Computed values

formula & system & functional & remark & shortest bond from adsorbate O to surface Zr [Å] \\
\hline
adsorbed methanol (MeOH) on the bare (100) facet of ZrN & coverage 0.73 per nm², intact & vdW-DF2 & the program warned about an electronic state & 2.43 \\